First-principles data

Within HISS, a neutral N vacancy in HfZr3CN3 (Pm-3m) (32-atom cell) is found to have a density of states within about 0.4 eV of the Fermi energy of 0.248 states/eV per atom.